DFT results

Al4As3Sb (space group Pmm2), +1% biaxial strain in the (001) plane
functional: GFN1-xTB (tight binding)
volume: 22.7 Å3/atom

Mg6SO3Se2 (space group #1)
functional: SevenNet-l3i5 (machine-learned potential)
volume: 17.8 Å3/atom

ScNi4Ga (space group #65)
functional: r²SCAN
volume: 13.0 Å3/atom

Cs2GeCl5I (space group I4mm)
functional: GGA-PBEsol
volume: 31.9 Å3/atom